[GGA-PBEsol] Cu [Fm-3m], bismuth replacing copper at the 60-degree (1/2)⟨110⟩ dislocation, b = 1/2⟨110⟩, ξ ∥ ⟨110⟩, (111) glide plane, defect repeated periodically every 7.6 Å along the line: distance from Bi to its nearest atom (in the bulk) = 2.61 Å, Löwdin charge of Bi (in the bulk) = -0.75 e